Computed values

Compound; Case; Theory; Remark; ⁷¹Ga quadrupole coupling C_Q (eQV_zz/h) [MHz]; Quadrupolar asymmetry parameter ηQ
amorphous InGaZnO4 cooled from the melt at 3 K/ps; Ga atom (bonded to 5 O at 1.90 to 2.02 Å), pristine structure from quench run 8; r²SCAN; "such values missed their lab check; a learned potential made the glass"; 10.2; 0.33